crystal, space group, system, method, change in volume [%]
MgCdPbHgSe₄, No. 82, external pressure of 1.5 GPa, DFT-HSE06, -3.090